{"formula": "rearranged hydroxylated hexagonal La₂O₃(0001) surface with OH groups, after substitution of F for 0.8 OH per nm²", "case": "1.20 nm² surface cell", "xc": "HSE06//r2SCAN+rVV10", "shift of the vacuum level from the unmodified surface, relative to the potential deep in the slab [eV]": 0.04}
{"formula": "monoclinic (P21/c) Hf0.5Zr0.5O2 with Ti on 6.25% of the cation sites", "case": "clamped to the polar phase's (111) plane at -2% biaxial strain, in its own lowest orientation, one quasi-random Hf15Zr15Ti2O64 cell", "xc": "r2SCAN", "remark": "not checked against measurements; the monoclinic phase is strongly distorted", "one third of the trace of the static dielectric tensor at fixed strain": 22.4, "static relative permittivity perpendicular to the film, strain fixed, long axis ~55° and twofold axis ~55° from the normal, normal in its acute angle": 20.9, "mean optical dielectric constant": 4.78, "lowest principal low-frequency permittivity at constant strain, electronic plus ionic": 16.2, "second-largest principal static permittivity at constant strain": 22.3, "ε_max^S (static, largest principal value)": 28.7}
{"formula": "the gas-phase ion-pair formation e⁻ + CFClI2 → CClI2⁺ + F⁻ + e⁻", "xc": "ωB97M-V//ωB97X-D3(BJ)", "remark": "not checked against measurements", "thermochemical reaction threshold ΔE(0 K) [eV]": 8.68}
{"formula": "oxygen adatom on a single layer of GaTe in vacuum, with no substrate", "xc": "r2SCAN+rVV10", "lowest-energy charge state for a mid-gap Fermi level [e]": 0.00}
{"formula": "oxygen vacancy in amorphous In–Zn–O (In:Zn = 1:5)", "case": "mean value over samples", "xc": "DD-PBE0", "remark": "a learned potential made the glass; not checked against measurements", "long-range diffusion barrier relative to the most stable site, q = +2 [eV]": 1.35}
{"formula": "the reaction Ru(acac)* + H* → Ru* + Hacac* on Ru/Si-terminated CsCl-type RuSi(110)", "case": "Hacac: acetylacetone (enol), acac: acetylacetonate", "xc": "harmonic transition-state theory on optB88-vdW//rev-vdW-DF2", "remark": "the same calculation in rev-vdW-DF2 missed its lab check on barriers; only an estimate, as no saddle converged", "log10 of the forward rate constant in s⁻¹ at 200 °C, per site at unit coverages": -3.9, "log10 of the forward rate constant in s⁻¹ at 300 °C, per site at unit coverages": -1.0, "log10 of the forward rate constant in s⁻¹ at 400 °C, per site at unit coverages": 1.0, "common logarithm of the rate constant of the back reaction in s⁻¹ per site, at 300 °C and unit coverages": 9.3}
{"formula": "wurtzite Al0.67Sc0.33N with Mg on 8.33% of the cation sites and O on 8.33% of the anion sites", "case": "stress-free, one quasi-random Al28Sc16Mg4N44O4 cell", "xc": "r2SCAN+rVV10", "ECN of Al": 4.0, "average bond length of Al [Å]": 1.905, "ECN of Sc": 4.0, "average bond length of Sc [Å]": 2.074, "ECN of Mg": 3.9, "average bond length of Mg [Å]": 2.048}
{"formula": "gaseous Si(CF3)Cl2", "case": "name: dichloro(trifluoromethyl)silicon", "xc": "PBE0-D3(BJ)//ωB97X-D3(BJ)", "remark": "this method's mean absolute error is over its lab check's limit", "adiabatic electron affinity (AEA) [eV]": 2.89}
{"formula": "gas-phase dissociative electron attachment e⁻ + AlBr3(SMe2) → AlBr2(SMe2) + Br⁻", "xc": "PBE0-D3(BJ)//ωB97X-D3(BJ)", "remark": "not checked against measurements", "thermochemical reaction threshold ΔE(0 K) [eV]": 1.13}
{"formula": "RhAl(110) (CsCl prototype) with randomly placed, subsequently annealed F atoms at an areal density of 8.0 per nm²", "case": "mean over 2 configurations, 100 Å² surface unit cell", "xc": "r2SCAN", "remark": "not checked against measurements; a wider cell would probably scatter more", "share of surface-reflected electrons that conserve k∥": 0.73, "fraction of electrons undergoing interband reflection": 0.17}
{"formula": "amorphous InGaZnO₄ cooled from the melt at 270 K/ps", "case": "O atom (bonded to 1 In and 2 Ga at 1.85 to 2.08 Å), defect-free, melt-quenched sample 8", "xc": "HSE06 on r2SCAN geometries", "remark": "such values missed their lab check; a learned potential made the glass", "¹⁷O quadrupolar coupling constant C_Q [MHz]": 5.77}
{"formula": "amorphous Si3N4 with 4.3 NH2 and 4.3 NH per nm²", "case": "reaction Ru(PhEt)(Et-chd) → Ru(PhEt)* + Et-chd (Ru(PhEt)(Et-chd) = (1-ethyl-1,4-cyclohexadiene)(ethylbenzene)ruthenium) at a full inhibitor layer of acetic acid (bound by AcOH + NH2* → C2H3O2* + NH3; 4.3 per nm²), 1.16 nm² cell", "xc": "HSE06-D3(BJ)//r2SCAN+rVV10", "remark": "not checked against measurements; from a constrained structure, not a true saddle; its edge-sharing tetrahedra may be unusually reactive; one patch of a glass that a learned potential made; the products lie above the transition state; the slab has a lower form", "transition-state energy relative to the separated reactants [eV]": 1.77, "transition-state energy difference between the inhibited and uninhibited surfaces (inhibited − uninhibited, each at its best site) [eV]": 0.95}
{"formula": "CsCl-type OsAl", "xc": "r2SCAN", "remark": "not checked against measurements", "ρ₀ × λ, isotropic constant electron mean free path [×10⁻¹⁶ Ω m²]": 5.58}
{"formula": "clean (001) surface of silicon with 2×1 periodicity", "case": "reaction SbCl3(g) → SbCl2* + Cl* (dissociative adsorption; the two halves go to the two atoms of one dimer) at whichever two nearby dimer atoms give the lowest path (bare Si and bare Si), 2.36 nm² surface cell", "xc": "r2SCAN+rVV10", "d(Sb-Si) of the new bond, product [Å]": 2.61, "d(Cl-Si) of the new bond, product [Å]": 2.10}
{"formula": "CsCl-type ZrRu", "xc": "r2SCAN + Boltzmann transport with electron-phonon scattering", "remark": "this method missed its lab check", "phonon-limited electrical resistivity at 295 K [μΩ·cm]": 6.13, "EMFP at 295 K (ρλ product / phonon-limited resistivity) [nm]": 28.4}
{"formula": "OSG network (SiCOH) of composition Si₂₂C₂₂O₃₃H₆₆ with as many CH3 groups as silicon atoms", "case": "reaction Si-CH3 + HF → Si-F + CH4 of one molecule with one Si-CH3 bond, single site chosen for a low-energy transition state: bond length 1.85 Å, Si under attack with 2 O and 2 C neighbors, departing C with 3 H and 1 Si neighbors and angles to the bond of 111°, 111° and 113°", "xc": "r2SCAN on r2SCAN+rVV10 geometries", "remark": "not checked against measurements; the glass is a bond-switching model", "reactant complex energy with respect to the isolated molecule and the empty glass [eV]": -0.39}